YGaSe3 (P3m1, No. 156), neutral yttrium monovacancy, 35-atom cell / PBE+D3(BJ) / mean radial shift ⟨Δr⟩ of the defect's first neighbours (negative if inward): -0.236 Å / max. displacement of host atoms: 0.253 Å
InAl3O6 (R3), neutral In-on-Al antisite (site 2 of 3), 40-atom cell / PBEsol / mean radial shift ⟨Δr⟩ of the defect's first neighbours (negative if inward): 0.152 Å / max. displacement of host atoms: 0.225 Å
CoNi3GeSi3 (Pm, No. 6), neutral germanium monovacancy, 32-atom cell / PBEsol / mean radial shift ⟨Δr⟩ of the defect's first neighbours (negative if inward): -0.043 Å / max. displacement of host atoms: 0.127 Å
LiZnP (F-43m), neutral Li vacancy, 24-atom cell / PBEsol / mean radial shift ⟨Δr⟩ of the defect's first neighbours (negative if inward): -0.021 Å / max. displacement of host atoms: 0.059 Å
WMoS2Te2 (P-6m2), neutral W vacancy, under -1.6% of biaxial strain in the (0001) plane (on the ordered crystal's own axes), 24-atom cell / rVV10 / mean radial shift ⟨Δr⟩ of the defect's first neighbours (negative if inward): -0.102 Å / max. displacement of host atoms: 0.302 Å
WNbSe2Te2 (P3m1, No. 156), neutral niobium-on-tellurium antisite (next to 3 Nb), 24-atom cell / PBE+D3(BJ) / mean radial shift ⟨Δr⟩ of the defect's first neighbours (negative if inward): -0.082 Å / max. displacement of host atoms: 0.200 Å
ordered GaP0.5Sb0.5 (P3m1, No. 156), neutral gallium monovacancy (next to 1 P and 3 Sb), 36-atom cell / PBEsol / mean radial shift ⟨Δr⟩ of the defect's first neighbours (negative if inward): -0.388 Å / max. displacement of host atoms: 0.452 Å
ordered AlP0.75As0.25 (P-4m2, No. 115), neutral phosphorus monovacancy (site 2 of 2), under +1.5% of biaxial strain in the (001) plane, 32-atom cell / PBE / mean radial shift ⟨Δr⟩ of the defect's first neighbours (negative if inward): -0.157 Å / max. displacement of host atoms: 0.202 Å
Sb6SSe2Te6 (Cm), neutral S-on-Se antisite, 30-atom cell / r2SCAN+D3(BJ) / mean radial shift ⟨Δr⟩ of the defect's first neighbours (negative if inward): -0.048 Å / max. displacement of host atoms: 0.056 Å
O3-NaRhO2, neutral oxygen monovacancy, under -3% of biaxial strain in the (0001) plane, 28-atom cell / PBEsol / mean radial shift ⟨Δr⟩ of the defect's first neighbours (negative if inward): -0.083 Å / max. displacement of host atoms: 0.095 Å
ordered MgS0.875Se0.125 (P3m1, No. 156), neutral sulfur monovacancy (site 1 of 7), 48-atom cell / PBEsol / mean radial shift ⟨Δr⟩ of the defect's first neighbours (negative if inward): -0.227 Å / max. displacement of host atoms: 0.317 Å
CdGeNAs (P3m1, No. 156), neutral germanium monovacancy, 36-atom cell / PBE / mean radial shift ⟨Δr⟩ of the defect's first neighbours (negative if inward): 0.395 Å / max. displacement of host atoms: 0.395 Å
ordered MgSe0.25Te0.75 (P3m1, No. 156), neutral magnesium monovacancy (site 2 of 4), under -1% of biaxial strain in the (0001) plane (on the ordered crystal's own axes), 32-atom cell / LDA / mean radial shift ⟨Δr⟩ of the defect's first neighbours (negative if inward): -0.278 Å / max. displacement of host atoms: 0.369 Å
Cd3SSeTe (P3m1, No. 156), neutral tellurium-on-selenium antisite (site 2 of 2), 36-atom cell / PBE / mean radial shift ⟨Δr⟩ of the defect's first neighbours (negative if inward): 0.131 Å / max. displacement of host atoms: 0.149 Å
Si7C (P-4m2, No. 115), neutral silicon-on-carbon antisite, 32-atom cell / PBEsol / mean radial shift ⟨Δr⟩ of the defect's first neighbours (negative if inward): 0.294 Å / max. displacement of host atoms: 0.296 Å
ordered HfS1.5Te0.5 (P3m1, No. 156), neutral sulfur monovacancy (site 2 of 3), 24-atom cell / PBE+D3(BJ) / mean radial shift ⟨Δr⟩ of the defect's first neighbours (negative if inward): -0.013 Å / max. displacement of host atoms: 0.068 Å
ScInAl2O6 (R3, No. 146), neutral indium monovacancy, 40-atom cell / PBEsol / mean radial shift ⟨Δr⟩ of the defect's first neighbours (negative if inward): 0.131 Å / max. displacement of host atoms: 0.179 Å
LaZn3Si2 (P6/mmm, No. 191), neutral lanthanum monovacancy, 36-atom cell / PBEsol / mean radial shift ⟨Δr⟩ of the defect's first neighbours (negative if inward): 0.011 Å / max. displacement of host atoms: 0.322 Å
ordered Ge0.5Si2.5N4 (I-4, No. 82), neutral nitrogen monovacancy (next to 1 Ge and 2 Si), 28-atom cell / PBEsol / mean radial shift ⟨Δr⟩ of the defect's first neighbours (negative if inward): -0.093 Å / max. displacement of host atoms: 0.346 Å
MgZnGe4O10 (Amm2, No. 38), neutral germanium monovacancy (site 2 of 2), 48-atom cell / r2SCAN / mean radial shift ⟨Δr⟩ of the defect's first neighbours (negative if inward): 0.276 Å / max. displacement of host atoms: 1.075 Å
TaTi3Si4 (Pmmm, No. 47), neutral silicon monovacancy (site 1 of 2), 32-atom cell / PBEsol / mean radial shift ⟨Δr⟩ of the defect's first neighbours (negative if inward): -0.030 Å / max. displacement of host atoms: 0.087 Å
Ge3Si3C2 (P3m1), neutral C vacancy (next to 3 Ge and 1 Si), 32-atom cell / r2SCAN / mean radial shift ⟨Δr⟩ of the defect's first neighbours (negative if inward): -0.176 Å / max. displacement of host atoms: 0.701 Å
Mo4S5SeTe2 (P3m1, No. 156), neutral molybdenum-on-tellurium antisite (site 1 of 2), 36-atom cell / rev-vdW-DF2 / mean radial shift ⟨Δr⟩ of the defect's first neighbours (negative if inward): -0.160 Å / max. displacement of host atoms: 0.356 Å
ordered Sn0.125Ge0.875 (I-42m, No. 121), neutral tin-on-germanium antisite (site 2 of 3), 32-atom cell / PBE / mean radial shift ⟨Δr⟩ of the defect's first neighbours (negative if inward): 0.117 Å / max. displacement of host atoms: 0.124 Å
PtSeTe (P3m1, No. 156), neutral selenium monovacancy, 27-atom cell / PBEsol / mean radial shift ⟨Δr⟩ of the defect's first neighbours (negative if inward): 0.105 Å / max. displacement of host atoms: 0.220 Å
Cs3La3Si2I4 (Cc), neutral I vacancy (site 2 of 4), 24-atom cell / PBE / mean radial shift ⟨Δr⟩ of the defect's first neighbours (negative if inward): -0.023 Å / max. displacement of host atoms: 0.256 Å
ordered Ge0.875Si0.125 (R3m, No. 160), neutral germanium monovacancy (site 2 of 7), 32-atom cell / r2SCAN / mean radial shift ⟨Δr⟩ of the defect's first neighbours (negative if inward): -0.163 Å / max. displacement of host atoms: 0.381 Å
LiGaS2 (R3m, No. 160), neutral lithium monovacancy, 28-atom cell / PBE / mean radial shift ⟨Δr⟩ of the defect's first neighbours (negative if inward): -0.155 Å / max. displacement of host atoms: 0.216 Å
CuPt-ordered GaP0.5As0.5, neutral arsenic-on-gallium antisite (next to 3 As and 1 P), 28-atom cell / PBE / mean radial shift ⟨Δr⟩ of the defect's first neighbours (negative if inward): 0.133 Å / max. displacement of host atoms: 0.229 Å
WMo3SeTe7 (P3m1), neutral W-on-Mo antisite (site 3 of 3), 36-atom cell / r2SCAN+rVV10 / mean radial shift ⟨Δr⟩ of the defect's first neighbours (negative if inward): -0.004 Å / max. displacement of host atoms: 0.010 Å
WVS4 (P-6m2), neutral W vacancy, 24-atom cell / PBE+D3(BJ) / mean radial shift ⟨Δr⟩ of the defect's first neighbours (negative if inward): 0.002 Å / max. displacement of host atoms: 0.066 Å
Zn4SSeTe2 (P-42m, No. 111), neutral tellurium-on-sulfur antisite, 32-atom cell / r2SCAN / mean radial shift ⟨Δr⟩ of the defect's first neighbours (negative if inward): 0.235 Å / max. displacement of host atoms: 0.235 Å